Relaxed structures from a DFT study of Zr at the Σ7 (321)[-111] symmetric tilt grain boundary in fcc Rh

They can include metastable forms and reference structures, such as a clean host or a free molecule. Learned potentials proposed many of the starting structures, and made any amorphous part.

A periodic cell (Rh143Zr), relaxed in r2SCAN with the first 24 atoms held:
144
Lattice="8.7772 -4.1051 0 2.1943 8.2103 0 0 0 24.8754" pbc="T T T"
Rh 4.859 -0.434 0.525
Rh 2.664 3.671 0.525
Rh 9.247 3.671 0.525
Rh 2.851 1.184 0.847
Rh 9.433 1.184 0.847
Rh 7.239 5.289 0.847
Rh 9.316 -1.677 1.377
Rh 7.122 2.428 1.377
Rh 4.928 6.534 1.377
Rh 0.515 -0.152 1.903
Rh 7.097 -0.152 1.903
Rh 4.903 3.953 1.903
Rh 3.806 -0.152 22.973
Rh 1.611 3.953 22.973
Rh 8.194 3.953 22.973
Rh 6.025 -1.676 23.498
Rh 3.831 2.429 23.498
Rh 10.413 2.429 23.498
Rh 8.336 -2.921 24.029
Rh 6.142 1.184 24.029
Rh 3.947 5.289 24.029
Rh 1.568 -0.434 24.351
Rh 8.15 -0.434 24.351
Rh 5.956 3.671 24.351
Rh 7.135 -2.772 2.415
Rh 4.942 1.334 2.416
Rh 2.748 5.44 2.418
Rh 4.926 -1.331 2.94
Rh 2.734 2.774 2.941
Rh 9.317 2.773 2.943
Rh 2.732 0.142 3.408
Rh 9.316 0.141 3.402
Rh 7.121 4.247 3.399
Rh 0.547 1.612 3.928
Rh 7.133 1.613 3.926
Rh 4.936 5.72 3.93
Rh 7.134 -1.028 4.429
Rh 4.939 3.078 4.432
Rh 2.745 7.181 4.439
Rh 4.942 0.43 4.954
Rh 2.747 4.54 4.955
Rh 9.329 4.539 4.952
Rh 4.941 -2.214 5.454
Rh 2.752 1.893 5.461
Rh 9.333 1.892 5.465
Rh 2.738 -0.746 5.946
Rh 9.322 -0.742 5.941
Rh 7.128 3.363 5.932
Rh 0.557 0.745 6.462
Rh 7.14 0.733 6.469
Rh 4.939 4.842 6.477
Rh 7.132 -1.896 6.955
Rh 4.937 2.203 6.954
Rh 2.74 6.315 6.975
Rh 2.732 3.644 7.446
Rh 4.935 -0.444 7.46
Rh 9.327 3.671 7.454
Rh 2.743 1.008 7.989
Rh 9.333 1.027 7.992
Rh 7.13 5.128 7.98
Rh 9.332 -1.614 8.498
Rh 7.109 2.483 8.459
Rh 4.93 6.588 8.503
Rh 0.57 -0.14 9.04
Rh 7.154 -0.141 9.007
Rh 4.935 3.955 9.001
Rh 7.149 -2.776 9.472
Rh 4.967 1.326 9.473
Rh 2.756 5.428 9.496
Rh 4.938 -1.33 10
Rh 2.742 2.757 9.99
Rh 9.308 2.799 9.975
Rh 2.78 0.133 10.53
Rh 7.156 4.241 10.492
Rh 9.379 0.178 10.552
Rh 7.166 1.668 11.049
Rh 4.969 5.748 11.031
Rh 0.556 1.687 11.062
Rh 7.048 -1.122 11.545
Rh 4.883 2.921 11.543
Zr 2.559 6.997 11.756
Rh 5.018 0.436 11.906
Rh 2.845 4.431 11.933
Rh 9.305 4.611 11.884
Rh 8.297 0.446 12.979
Rh 1.799 0.505 12.962
Rh 6.137 4.527 12.961
Rh 3.726 -1.197 13.257
Rh 8.163 2.93 13.312
Rh 1.514 2.95 13.371
Rh 6.042 -2.407 13.847
Rh 3.905 1.716 13.819
Rh 1.644 5.686 13.921
Rh 6.063 0.162 14.343
Rh 10.451 4.256 14.294
Rh 3.885 4.266 14.351
Rh 3.834 6.894 14.846
Rh 8.213 -1.329 14.895
Rh 6.047 2.78 14.873
Rh 1.654 1.33 15.411
Rh 8.232 1.324 15.413
Rh 6.043 5.447 15.382
Rh 3.848 -0.134 15.845
Rh 1.656 3.934 15.921
Rh 8.249 3.97 15.851
Rh 6.031 -1.606 16.392
Rh 3.852 2.498 16.385
Rh 10.428 2.501 16.387
Rh 8.232 -3.081 16.898
Rh 6.03 1.027 16.892
Rh 3.841 5.143 16.886
Rh 1.642 -0.434 17.415
Rh 8.223 -0.436 17.429
Rh 6.035 3.678 17.407
Rh 1.646 2.205 17.929
Rh 8.227 2.217 17.914
Rh 6.029 6.32 17.91
Rh 3.847 0.742 18.395
Rh 8.234 4.848 18.395
Rh 1.652 4.853 18.411
Rh 6.028 -0.739 18.936
Rh 3.839 3.37 18.932
Rh 10.419 3.367 18.936
Rh 8.231 -2.212 19.423
Rh 6.038 1.899 19.414
Rh 3.844 6.001 19.42
Rh 1.65 0.434 19.921
Rh 8.23 0.439 19.923
Rh 6.039 4.543 19.915
Rh 3.841 -1.024 20.44
Rh 1.65 3.081 20.444
Rh 8.231 3.083 20.44
Rh 6.032 -2.49 20.946
Rh 3.84 1.615 20.943
Rh 1.644 5.721 20.951
Rh 6.023 0.144 21.471
Rh 3.829 4.247 21.473
Rh 10.411 4.248 21.476
Rh 8.218 -1.329 21.933
Rh 6.025 2.777 21.932
Rh 3.83 6.878 21.936
Rh 1.651 1.332 22.454
Rh 8.232 1.335 22.457
Rh 6.038 5.438 22.455

A periodic cell (Rh143Zr), relaxed in r2SCAN with the first 24 atoms held:
144
Lattice="8.7772 -4.1051 0 2.1943 8.2103 0 0 0 24.8754" pbc="T T T"
Rh 4.859 -0.434 0.525
Rh 2.664 3.671 0.525
Rh 9.247 3.671 0.525
Rh 2.851 1.184 0.847
Rh 9.433 1.184 0.847
Rh 7.239 5.289 0.847
Rh 9.316 -1.677 1.377
Rh 7.122 2.428 1.377
Rh 4.928 6.534 1.377
Rh 0.515 -0.152 1.903
Rh 7.097 -0.152 1.903
Rh 4.903 3.953 1.903
Rh 3.806 -0.152 22.973
Rh 1.611 3.953 22.973
Rh 8.194 3.953 22.973
Rh 6.025 -1.676 23.498
Rh 3.831 2.429 23.498
Rh 10.413 2.429 23.498
Rh 8.336 -2.921 24.029
Rh 6.142 1.184 24.029
Rh 3.947 5.289 24.029
Rh 1.568 -0.434 24.351
Rh 8.15 -0.434 24.351
Rh 5.956 3.671 24.351
Rh 7.142 -2.768 2.417
Rh 4.947 1.337 2.417
Rh 2.755 5.442 2.423
Rh 4.938 -1.329 2.943
Rh 2.741 2.779 2.945
Rh 9.325 2.776 2.94
Rh 2.742 0.145 3.399
Rh 9.323 0.142 3.401
Rh 7.13 4.247 3.402
Rh 0.562 1.62 3.927
Rh 7.143 1.615 3.929
Rh 4.951 5.719 3.929
Rh 7.152 -1.022 4.441
Rh 4.954 3.081 4.437
Rh 2.766 7.188 4.437
Rh 4.959 0.441 4.952
Rh 2.763 4.541 4.962
Rh 9.347 4.548 4.952
Rh 9.35 1.906 5.431
Rh 4.963 -2.211 5.456
Rh 2.763 1.9 5.462
Rh 2.766 -0.734 5.935
Rh 9.343 -0.736 5.949
Rh 7.148 3.366 5.942
Rh 0.577 0.725 6.457
Rh 7.163 0.746 6.483
Rh 4.966 4.851 6.483
Rh 7.16 -1.886 6.962
Rh 4.961 2.215 6.966
Rh 2.765 6.315 6.96
Rh 4.946 -0.434 7.443
Rh 2.761 3.676 7.477
Rh 9.355 3.674 7.452
Rh 2.77 1.042 7.992
Rh 9.364 1.03 7.983
Rh 7.165 5.136 7.987
Rh 9.364 -1.602 8.501
Rh 7.173 2.493 8.495
Rh 4.996 6.627 8.477
Rh 0.592 -0.141 9.007
Rh 7.182 -0.131 9.032
Rh 4.986 3.969 9.031
Rh 7.186 -2.737 9.479
Rh 5.011 1.315 9.479
Rh 2.818 5.446 9.471
Rh 4.971 -1.319 9.989
Rh 2.799 2.779 9.991
Rh 9.339 2.816 9.972
Rh 2.803 0.169 10.528
Rh 7.188 4.277 10.535
Zr 9.41 0.177 10.71
Rh 0.571 1.615 11.03
Rh 5.002 5.824 11.028
Rh 7.161 1.716 11.057
Rh 7.007 -1.219 11.599
Rh 4.855 2.884 11.592
Rh 2.629 6.983 11.592
Rh 5.038 0.415 11.916
Rh 9.419 4.519 11.921
Rh 2.986 4.536 11.966
Rh 1.7 0.421 12.968
Rh 8.176 0.44 13.046
Rh 6.076 4.536 12.964
Rh 3.716 -1.181 13.292
Rh 1.491 2.942 13.267
Rh 8.094 2.934 13.313
Rh 6.026 -2.446 13.827
Rh 3.818 1.676 13.804
Rh 1.615 5.745 13.783
Rh 10.424 4.239 14.345
Rh 5.981 0.13 14.389
Rh 3.846 4.239 14.392
Rh 8.187 -1.345 14.886
Rh 5.998 2.762 14.875
Rh 3.8 6.864 14.863
Rh 1.615 1.32 15.384
Rh 8.203 1.331 15.425
Rh 6.018 5.428 15.387
Rh 1.621 3.956 15.849
Rh 3.801 -0.149 15.867
Rh 8.211 3.958 15.866
Rh 6.003 -1.624 16.395
Rh 3.808 2.48 16.385
Rh 10.397 2.481 16.375
Rh 8.2 -3.092 16.892
Rh 5.996 1.019 16.899
Rh 3.812 5.127 16.892
Rh 1.614 -0.441 17.409
Rh 8.199 -0.442 17.416
Rh 6.006 3.665 17.412
Rh 1.618 2.204 17.91
Rh 8.203 2.208 17.921
Rh 6.006 6.309 17.914
Rh 3.821 0.735 18.401
Rh 1.63 4.839 18.395
Rh 8.213 4.839 18.403
Rh 6.007 -0.746 18.935
Rh 3.814 3.36 18.93
Rh 10.397 3.357 18.933
Rh 8.215 -2.216 19.416
Rh 6.019 1.892 19.42
Rh 3.825 5.997 19.414
Rh 1.632 0.431 19.916
Rh 8.216 0.431 19.919
Rh 6.021 4.536 19.917
Rh 3.827 -1.03 20.442
Rh 1.634 3.076 20.439
Rh 8.216 3.075 20.445
Rh 6.021 -2.495 20.947
Rh 3.826 1.611 20.945
Rh 1.633 5.715 20.944
Rh 6.014 0.139 21.471
Rh 3.819 4.244 21.469
Rh 10.401 4.242 21.47
Rh 8.211 -1.334 21.933
Rh 6.016 2.772 21.935
Rh 3.821 6.878 21.934
Rh 1.644 1.33 22.453
Rh 8.227 1.33 22.456
Rh 6.032 5.436 22.455

A periodic cell (Rh143Zr), relaxed in r2SCAN with the first 24 atoms held:
144
Lattice="8.7772 -4.1051 0 2.1943 8.2103 0 0 0 24.8754" pbc="T T T"
Rh 4.859 -0.434 0.525
Rh 2.664 3.671 0.525
Rh 9.247 3.671 0.525
Rh 2.851 1.184 0.847
Rh 9.433 1.184 0.847
Rh 7.239 5.289 0.847
Rh 9.316 -1.677 1.377
Rh 7.122 2.428 1.377
Rh 4.928 6.534 1.377
Rh 0.515 -0.152 1.903
Rh 7.097 -0.152 1.903
Rh 4.903 3.953 1.903
Rh 3.806 -0.152 22.973
Rh 1.611 3.953 22.973
Rh 8.194 3.953 22.973
Rh 6.025 -1.676 23.498
Rh 3.831 2.429 23.498
Rh 10.413 2.429 23.498
Rh 8.336 -2.921 24.029
Rh 6.142 1.184 24.029
Rh 3.947 5.289 24.029
Rh 1.568 -0.434 24.351
Rh 8.15 -0.434 24.351
Rh 5.956 3.671 24.351
Rh 7.132 -2.767 2.418
Rh 4.936 1.339 2.419
Rh 2.744 5.444 2.416
Rh 4.922 -1.322 2.941
Rh 2.727 2.784 2.945
Rh 9.31 2.784 2.94
Rh 2.724 0.152 3.405
Rh 9.306 0.15 3.399
Rh 7.113 4.256 3.404
Rh 0.537 1.625 3.93
Rh 7.119 1.623 3.932
Rh 4.926 5.732 3.927
Rh 7.117 -1.015 4.437
Rh 4.928 3.091 4.434
Rh 2.733 7.202 4.433
Rh 4.925 0.451 4.958
Rh 2.736 4.561 4.956
Rh 9.315 4.561 4.962
Rh 9.311 1.918 5.449
Rh 4.925 -2.191 5.454
Rh 2.727 1.912 5.461
Rh 2.718 -0.72 5.946
Rh 9.304 -0.712 5.916
Rh 7.109 3.38 5.941
Rh 0.532 0.765 6.488
Rh 7.121 0.756 6.484
Rh 4.922 4.868 6.473
Rh 2.715 6.328 6.949
Rh 7.109 -1.87 6.975
Rh 4.915 2.232 6.963
Rh 4.912 -0.413 7.463
Rh 2.713 3.696 7.459
Rh 9.301 3.705 7.46
Rh 2.708 1.053 7.991
Rh 9.302 1.055 7.969
Rh 7.079 5.154 7.966
Rh 9.289 -1.584 8.498
Rh 7.107 2.513 8.492
Rh 4.897 6.63 8.497
Rh 0.527 -0.095 9.039
Rh 4.931 4.006 9.004
Rh 7.123 -0.123 9.055
Rh 7.093 -2.741 9.511
Rh 4.919 1.356 9.48
Rh 2.731 5.476 9.483
Rh 4.889 -1.303 9.979
Rh 2.719 2.802 9.971
Rh 9.295 2.847 9.975
Rh 2.722 0.183 10.52
Rh 9.351 0.255 10.482
Rh 7.109 4.275 10.508
Rh 7.119 1.699 11.078
Rh 4.935 5.807 11.083
Zr 0.498 1.821 11.237
Rh 4.801 2.962 11.57
Rh 2.594 7.046 11.615
Rh 6.785 -1.238 11.714
Rh 4.939 0.501 11.898
Rh 2.803 4.54 11.891
Rh 9.303 4.477 11.924
Rh 8.357 0.337 12.912
Rh 1.823 0.417 12.999
Rh 6.149 4.498 12.964
Rh 3.799 -1.23 13.284
Rh 8.124 2.819 13.313
Rh 1.675 2.959 13.446
Rh 1.677 5.727 13.837
Rh 6.064 -2.493 13.885
Rh 3.905 1.665 13.869
Rh 6.104 0.105 14.308
Rh 3.915 4.245 14.343
Rh 10.507 4.226 14.31
Rh 8.274 -1.375 14.87
Rh 6.07 2.744 14.894
Rh 3.874 6.834 14.876
Rh 1.69 1.288 15.42
Rh 8.267 1.275 15.387
Rh 6.08 5.399 15.4
Rh 3.889 -0.175 15.853
Rh 1.685 3.943 15.922
Rh 8.28 3.919 15.864
Rh 6.073 -1.641 16.394
Rh 3.877 2.468 16.398
Rh 10.458 2.466 16.378
Rh 8.259 -3.113 16.881
Rh 6.061 0.989 16.882
Rh 3.872 5.107 16.895
Rh 1.671 -0.467 17.42
Rh 8.25 -0.465 17.416
Rh 6.062 3.642 17.419
Rh 1.666 2.185 17.932
Rh 8.249 2.18 17.913
Rh 6.057 6.291 17.916
Rh 3.867 0.717 18.398
Rh 1.673 4.828 18.408
Rh 8.259 4.822 18.397
Rh 6.051 -0.761 18.936
Rh 3.858 3.347 18.939
Rh 10.44 3.343 18.933
Rh 8.249 -2.234 19.419
Rh 6.056 1.874 19.416
Rh 3.864 5.98 19.423
Rh 1.665 0.417 19.921
Rh 8.248 0.417 19.92
Rh 6.055 4.523 19.92
Rh 3.857 -1.04 20.441
Rh 1.663 3.067 20.446
Rh 8.246 3.064 20.436
Rh 6.045 -2.505 20.945
Rh 3.852 1.6 20.946
Rh 1.656 5.707 20.949
Rh 6.032 0.131 21.473
Rh 3.839 4.237 21.476
Rh 10.42 4.235 21.473
Rh 8.225 -1.339 21.932
Rh 6.033 2.767 21.931
Rh 3.838 6.871 21.934
Rh 1.655 1.327 22.455
Rh 8.237 1.328 22.456
Rh 6.043 5.433 22.456

A periodic cell (Rh143Zr), relaxed in r2SCAN with the first 24 atoms held:
144
Lattice="8.7772 -4.1051 0 2.1943 8.2103 0 0 0 24.8754" pbc="T T T"
Rh 4.859 -0.434 0.525
Rh 2.664 3.671 0.525
Rh 9.247 3.671 0.525
Rh 2.851 1.184 0.847
Rh 9.433 1.184 0.847
Rh 7.239 5.289 0.847
Rh 9.316 -1.677 1.377
Rh 7.122 2.428 1.377
Rh 4.928 6.534 1.377
Rh 0.515 -0.152 1.903
Rh 7.097 -0.152 1.903
Rh 4.903 3.953 1.903
Rh 3.806 -0.152 22.973
Rh 1.611 3.953 22.973
Rh 8.194 3.953 22.973
Rh 6.025 -1.676 23.498
Rh 3.831 2.429 23.498
Rh 10.413 2.429 23.498
Rh 8.336 -2.921 24.029
Rh 6.142 1.184 24.029
Rh 3.947 5.289 24.029
Rh 1.568 -0.434 24.351
Rh 8.15 -0.434 24.351
Rh 5.956 3.671 24.351
Rh 7.136 -2.768 2.416
Rh 4.939 1.333 2.421
Rh 2.748 5.436 2.42
Rh 4.929 -1.328 2.947
Rh 2.734 2.775 2.946
Rh 9.325 2.776 2.944
Rh 2.732 0.144 3.402
Rh 9.314 0.14 3.41
Rh 7.119 4.25 3.402
Rh 0.546 1.617 3.937
Rh 7.138 1.627 3.901
Rh 4.939 5.716 3.931
Rh 7.133 -1.023 4.44
Rh 4.94 3.078 4.444
Rh 2.747 7.182 4.434
Rh 9.326 4.52 4.941
Rh 4.938 0.439 4.962
Rh 2.746 4.54 4.968
Rh 4.943 -2.207 5.459
Rh 2.747 1.896 5.47
Rh 9.33 1.892 5.466
Rh 2.716 -0.744 5.93
Rh 7.128 3.369 5.948
Rh 9.314 -0.738 5.96
Rh 0.552 0.743 6.484
Rh 7.134 0.751 6.472
Rh 4.95 4.849 6.49
Rh 7.129 -1.902 6.952
Rh 4.941 2.208 6.977
Rh 2.761 6.331 6.962
Rh 4.922 -0.431 7.467
Rh 2.741 3.67 7.478
Rh 9.319 3.671 7.47
Rh 2.759 1.016 7.992
Rh 9.34 1.036 7.986
Rh 7.134 5.179 7.996
Rh 9.337 -1.632 8.499
Rh 7.123 2.534 8.499
Rh 4.932 6.601 8.507
Rh 0.556 -0.146 9.028
Rh 4.939 3.976 9.04
Zr 7.135 -0.128 9.087
Rh 7.13 -2.808 9.501
Rh 4.913 1.362 9.506
Rh 2.747 5.439 9.495
Rh 4.9 -1.343 10.043
Rh 9.304 2.735 10.033
Rh 2.708 2.798 10.03
Rh 2.765 0.157 10.54
Rh 7.16 4.268 10.541
Rh 9.374 0.156 10.584
Rh 0.546 1.67 11.059
Rh 7.125 1.727 11.121
Rh 4.923 5.778 11.082
Rh 4.797 2.912 11.622
Rh 2.625 7.031 11.591
Rh 7.048 -1.195 11.665
Rh 5.02 0.428 11.918
Rh 9.396 4.523 11.922
Rh 2.844 4.556 11.945
Rh 1.728 0.427 12.966
Rh 8.322 0.448 12.99
Rh 6.119 4.525 12.963
Rh 3.736 -1.195 13.29
Rh 1.537 2.915 13.279
Rh 8.148 2.939 13.345
Rh 6.035 -2.458 13.847
Rh 3.852 1.666 13.827
Rh 1.666 5.781 13.837
Rh 6.072 0.144 14.342
Rh 3.879 4.25 14.35
Rh 10.462 4.256 14.347
Rh 8.228 -1.337 14.871
Rh 6.034 2.764 14.874
Rh 3.844 6.875 14.872
Rh 1.658 1.326 15.388
Rh 8.244 1.323 15.407
Rh 6.043 5.428 15.392
Rh 3.856 -0.146 15.853
Rh 1.662 3.957 15.852
Rh 8.242 3.958 15.871
Rh 6.038 -1.618 16.383
Rh 3.844 2.487 16.38
Rh 10.431 2.49 16.386
Rh 8.232 -3.081 16.886
Rh 6.035 1.02 16.886
Rh 3.841 5.125 16.885
Rh 1.647 -0.438 17.409
Rh 8.228 -0.44 17.414
Rh 6.033 3.666 17.412
Rh 1.645 2.207 17.91
Rh 8.227 2.207 17.917
Rh 6.033 6.312 17.911
Rh 3.848 0.737 18.394
Rh 1.653 4.841 18.395
Rh 8.236 4.843 18.396
Rh 6.031 -0.744 18.931
Rh 3.837 3.361 18.93
Rh 10.421 3.362 18.932
Rh 8.234 -2.215 19.415
Rh 6.039 1.891 19.415
Rh 3.845 5.997 19.413
Rh 1.651 0.431 19.915
Rh 8.233 0.431 19.917
Rh 6.039 4.537 19.916
Rh 3.843 -1.028 20.438
Rh 1.649 3.077 20.438
Rh 8.233 3.078 20.44
Rh 6.034 -2.493 20.946
Rh 3.839 1.611 20.943
Rh 1.646 5.715 20.943
Rh 6.023 0.14 21.471
Rh 3.829 4.245 21.47
Rh 10.412 4.245 21.471
Rh 8.22 -1.333 21.932
Rh 6.025 2.774 21.931
Rh 3.83 6.878 21.932
Rh 1.65 1.331 22.453
Rh 8.232 1.331 22.452
Rh 6.038 5.437 22.454

A periodic cell (Rh143Zr), relaxed in r2SCAN with the first 24 atoms held:
144
Lattice="8.7772 -4.1051 0 2.1943 8.2103 0 0 0 24.8754" pbc="T T T"
Rh 4.859 -0.434 0.525
Rh 2.664 3.671 0.525
Rh 9.247 3.671 0.525
Rh 2.851 1.184 0.847
Rh 9.433 1.184 0.847
Rh 7.239 5.289 0.847
Rh 9.316 -1.677 1.377
Rh 7.122 2.428 1.377
Rh 4.928 6.534 1.377
Rh 0.515 -0.152 1.903
Rh 7.097 -0.152 1.903
Rh 4.903 3.953 1.903
Rh 3.806 -0.152 22.973
Rh 1.611 3.953 22.973
Rh 8.194 3.953 22.973
Rh 6.025 -1.676 23.498
Rh 3.831 2.429 23.498
Rh 10.413 2.429 23.498
Rh 8.336 -2.921 24.029
Rh 6.142 1.184 24.029
Rh 3.947 5.289 24.029
Rh 1.568 -0.434 24.351
Rh 8.15 -0.434 24.351
Rh 5.956 3.671 24.351
Rh 7.138 -2.776 2.419
Rh 4.943 1.33 2.422
Rh 2.748 5.434 2.422
Rh 4.931 -1.337 2.942
Rh 2.735 2.765 2.943
Rh 9.317 2.768 2.946
Rh 2.735 0.136 3.402
Rh 9.314 0.132 3.404
Rh 7.124 4.237 3.404
Rh 0.554 1.607 3.937
Rh 7.135 1.604 3.934
Rh 4.948 5.713 3.933
Rh 7.14 -1.035 4.435
Rh 4.942 3.067 4.44
Rh 2.75 7.176 4.438
Rh 2.753 4.54 4.93
Rh 4.946 0.423 4.963
Rh 9.337 4.525 4.958
Rh 4.951 -2.225 5.459
Rh 2.751 1.884 5.467
Rh 9.337 1.876 5.468
Rh 2.744 -0.772 5.931
Rh 7.132 3.346 5.948
Rh 9.33 -0.755 5.954
Rh 0.565 0.726 6.48
Rh 7.148 0.721 6.491
Rh 4.947 4.822 6.483
Rh 7.119 -1.92 6.954
Rh 4.935 2.187 6.972
Rh 2.749 6.296 6.973
Rh 4.944 -0.458 7.463
Rh 2.748 3.653 7.47
Rh 9.335 3.651 7.469
Rh 2.755 1.006 7.992
Rh 9.348 0.998 8.007
Rh 7.155 5.123 7.978
Rh 9.335 -1.622 8.503
Rh 7.145 2.469 8.496
Rh 4.946 6.571 8.491
Rh 7.183 -0.176 9.03
Rh 0.567 -0.131 9.013
Rh 4.962 3.931 8.989
Rh 7.139 -2.794 9.49
Rh 4.979 1.285 9.483
Rh 2.768 5.414 9.507
Rh 4.943 -1.35 10.002
Rh 9.328 2.76 9.999
Zr 2.76 2.712 10.195
Rh 7.167 4.233 10.533
Rh 2.752 0.062 10.553
Rh 9.353 0.157 10.579
Rh 4.982 5.68 11.024
Rh 0.5 1.618 11.068
Rh 7.151 1.657 11.052
Rh 7.01 -1.206 11.594
Rh 4.951 2.938 11.614
Rh 2.637 7.061 11.564
Rh 5.011 0.433 11.907
Rh 9.365 4.503 11.933
Rh 2.899 4.623 12.011
Rh 1.724 0.444 12.976
Rh 8.284 0.439 12.976
Rh 6.13 4.595 13.007
Rh 3.726 -1.146 13.305
Rh 1.513 2.937 13.25
Rh 8.078 2.915 13.29
Rh 6.046 -2.396 13.831
Rh 3.842 1.709 13.802
Rh 1.614 5.808 13.843
Rh 6.049 0.173 14.344
Rh 10.447 4.28 14.346
Rh 3.881 4.279 14.379
Rh 8.218 -1.313 14.874
Rh 6.012 2.793 14.878
Rh 3.818 6.895 14.869
Rh 8.217 1.349 15.395
Rh 1.644 1.358 15.38
Rh 6.036 5.469 15.408
Rh 1.65 3.984 15.847
Rh 3.839 -0.116 15.854
Rh 8.231 3.983 15.851
Rh 6.028 -1.593 16.386
Rh 3.827 2.505 16.383
Rh 10.413 2.511 16.383
Rh 8.218 -3.062 16.886
Rh 6.022 1.042 16.889
Rh 3.829 5.15 16.893
Rh 1.633 -0.416 17.408
Rh 8.219 -0.419 17.411
Rh 6.023 3.687 17.414
Rh 1.634 2.226 17.909
Rh 8.216 2.224 17.911
Rh 6.024 6.334 17.916
Rh 3.836 0.753 18.395
Rh 1.645 4.86 18.394
Rh 8.228 4.859 18.394
Rh 6.023 -0.728 18.932
Rh 3.827 3.376 18.931
Rh 10.411 3.377 18.93
Rh 8.226 -2.2 19.413
Rh 6.031 1.905 19.415
Rh 3.838 6.013 19.416
Rh 1.643 0.445 19.915
Rh 8.227 0.445 19.916
Rh 6.032 4.551 19.915
Rh 3.838 -1.017 20.441
Rh 1.643 3.088 20.438
Rh 8.226 3.088 20.438
Rh 6.029 -2.485 20.943
Rh 3.834 1.621 20.944
Rh 1.64 5.726 20.942
Rh 6.02 0.148 21.471
Rh 3.825 4.252 21.47
Rh 10.408 4.252 21.471
Rh 8.216 -1.326 21.932
Rh 6.022 2.78 21.932
Rh 3.827 6.885 21.932
Rh 1.648 1.336 22.454
Rh 8.23 1.336 22.453
Rh 6.036 5.44 22.454

A periodic cell (Rh143Zr), relaxed in r2SCAN with the first 24 atoms held:
144
Lattice="8.7772 -4.1051 0 2.1943 8.2103 0 0 0 24.8754" pbc="T T T"
Rh 4.859 -0.434 0.525
Rh 2.664 3.671 0.525
Rh 9.247 3.671 0.525
Rh 2.851 1.184 0.847
Rh 9.433 1.184 0.847
Rh 7.239 5.289 0.847
Rh 9.316 -1.677 1.377
Rh 7.122 2.428 1.377
Rh 4.928 6.534 1.377
Rh 0.515 -0.152 1.903
Rh 7.097 -0.152 1.903
Rh 4.903 3.953 1.903
Rh 3.806 -0.152 22.973
Rh 1.611 3.953 22.973
Rh 8.194 3.953 22.973
Rh 6.025 -1.676 23.498
Rh 3.831 2.429 23.498
Rh 10.413 2.429 23.498
Rh 8.336 -2.921 24.029
Rh 6.142 1.184 24.029
Rh 3.947 5.289 24.029
Rh 1.568 -0.434 24.351
Rh 8.15 -0.434 24.351
Rh 5.956 3.671 24.351
Rh 7.136 -2.774 2.421
Rh 4.944 1.336 2.415
Rh 2.748 5.439 2.419
Rh 4.931 -1.335 2.942
Rh 2.735 2.778 2.94
Rh 9.316 2.774 2.943
Rh 2.741 0.143 3.402
Rh 9.317 0.142 3.408
Rh 7.123 4.246 3.407
Rh 0.551 1.615 3.932
Rh 7.134 1.616 3.926
Rh 4.941 5.717 3.934
Rh 7.139 -1.032 4.434
Rh 4.941 3.081 4.439
Rh 2.751 7.195 4.409
Rh 4.951 0.434 4.952
Rh 2.749 4.54 4.958
Rh 9.336 4.537 4.968
Rh 2.75 1.87 5.439
Rh 4.947 -2.213 5.466
Rh 9.333 1.896 5.463
Rh 2.747 -0.741 5.939
Rh 9.329 -0.739 5.942
Rh 7.133 3.363 5.951
Rh 0.563 0.744 6.487
Rh 7.12 0.734 6.456
Rh 4.943 4.847 6.49
Rh 2.751 6.323 6.948
Rh 7.143 -1.896 6.972
Rh 4.939 2.21 6.961
Rh 4.963 -0.42 7.456
Rh 2.745 3.653 7.454
Rh 9.337 3.661 7.48
Rh 2.746 1.025 7.99
Rh 9.309 1.023 7.993
Rh 7.142 5.127 7.997
Rh 9.34 -1.567 8.502
Rh 7.159 2.472 8.493
Rh 4.971 6.607 8.482
Rh 0.56 -0.11 9.033
Rh 7.147 -0.141 9.03
Rh 4.968 3.943 9.011
Rh 7.145 -2.767 9.503
Rh 4.951 1.328 9.486
Zr 2.774 5.446 9.53
Rh 4.947 -1.317 9.995
Rh 2.739 2.75 10.031
Rh 9.301 2.801 10.017
Rh 2.767 0.118 10.537
Rh 9.335 0.13 10.573
Rh 7.132 4.275 10.557
Rh 0.547 1.659 11.064
Rh 7.144 1.674 11.056
Rh 5.005 5.798 11.083
Rh 6.983 -1.201 11.628
Rh 4.846 2.936 11.565
Rh 2.587 7.002 11.701
Rh 5.002 0.441 11.913
Rh 9.382 4.54 11.925
Rh 2.852 4.495 11.998
Rh 1.749 0.431 12.962
Rh 8.286 0.429 12.973
Rh 6.101 4.528 12.999
Rh 3.742 -1.178 13.315
Rh 1.481 2.89 13.287
Rh 8.105 2.913 13.293
Rh 6.035 -2.436 13.836
Rh 3.846 1.699 13.819
Rh 1.632 5.767 13.849
Rh 6.047 0.15 14.343
Rh 10.452 4.255 14.342
Rh 3.884 4.262 14.4
Rh 8.207 -1.332 14.884
Rh 6.025 2.763 14.885
Rh 3.831 6.88 14.868
Rh 1.649 1.333 15.389
Rh 8.229 1.326 15.398
Rh 6.042 5.438 15.407
Rh 3.843 -0.135 15.863
Rh 1.651 3.958 15.858
Rh 8.24 3.961 15.855
Rh 6.028 -1.614 16.387
Rh 3.835 2.49 16.39
Rh 10.419 2.491 16.385
Rh 8.223 -3.081 16.889
Rh 6.026 1.022 16.891
Rh 3.832 5.134 16.897
Rh 1.637 -0.434 17.411
Rh 8.221 -0.436 17.416
Rh 6.028 3.669 17.416
Rh 1.637 2.208 17.915
Rh 8.22 2.208 17.914
Rh 6.025 6.318 17.919
Rh 3.841 0.739 18.4
Rh 1.647 4.845 18.399
Rh 8.23 4.844 18.396
Rh 6.025 -0.742 18.934
Rh 3.83 3.364 18.935
Rh 10.414 3.364 18.932
Rh 8.229 -2.212 19.416
Rh 6.034 1.893 19.416
Rh 3.839 6 19.419
Rh 1.646 0.433 19.917
Rh 8.228 0.434 19.918
Rh 6.035 4.539 19.918
Rh 3.839 -1.027 20.443
Rh 1.645 3.079 20.44
Rh 8.228 3.079 20.439
Rh 6.031 -2.493 20.945
Rh 3.836 1.613 20.946
Rh 1.641 5.718 20.945
Rh 6.021 0.141 21.472
Rh 3.827 4.246 21.471
Rh 10.409 4.246 21.471
Rh 8.217 -1.331 21.933
Rh 6.023 2.774 21.933
Rh 3.827 6.88 21.935
Rh 1.648 1.332 22.455
Rh 8.231 1.332 22.455
Rh 6.037 5.437 22.455
